Computed values

B2GP-PLYP-D3(BJ)//ωB97X-D3(BJ) predicts that the electron-induced heterolytic cleavage WF<sub>4</sub>(NH<sub>2</sub>) → WF<sub>3</sub>(NH<sub>2</sub>)⁺ + F⁻ in the gas phase (remark: not checked against measurements) has an E<sub>th</sub> (thermochemical, 0 K) of 9.67 eV.
B2GP-PLYP-D3(BJ)//ωB97X-D3(BJ) gives dissociative electron attachment to gas-phase PbOCl yielding PbCl⁻ + O (remark: not checked against measurements) an E<sub>th</sub> (thermochemical, 0 K) of 1.38 eV.